r2SCAN+U predicts that Tl2UCl6 in P21/c has a theoretical band gap of 1.9 eV.
DFT-HSE06 predicts that Zn2Sn3O8 in C2/m has a theoretical band gap of 3.1 eV.
GW (G₀W₀@r2SCAN) gives GaAlS3 in Cc a theoretical band gap of 4.0 eV.
DFT-HSE06 predicts that LiCaBr3 in P21/m has a theoretical band gap of 6.0 eV.
DFT-HSE06 predicts that CsZnH3 in P21/c has a theoretical band gap of 4.7 eV.
DFT-HSE06 gives Y4BiSb2As in P2/m a theoretical band gap of 0.0 eV.
DFT-HSE06 gives Ba2OSe in I-42d a theoretical band gap of 3.4 eV.
DFT-HSE06 gives Mg3TcH7 in P63/mmc a theoretical band gap of 3.8 eV.
DFT-HSE06 gives Cs2ReI5Br in I4mm a theoretical band gap of 2.1 eV.
DFT-r2SCAN gives ZnScGaO4 in Imma a theoretical band gap of 3.4 eV.
DFT-HSE06 predicts that NaVSi2O6 pyroxene has a theoretical band gap of 3.4 eV.
DFT-r2SCAN gives Ti3RuRh2 in P4/mmm a theoretical band gap of 0.0 eV.
DFT-HSE06 gives Tl3Fe2Cl9 in P-3m1 a theoretical band gap of 2.7 eV.
DFT-HSE06 gives VOF in P21/c a theoretical band gap of 2.4 eV.
r2SCAN+U gives CrTiF5 in C2/m a theoretical band gap of 2.1 eV.
DFT-r2SCAN gives YAg4Al in F-43m a theoretical band gap of 0.0 eV.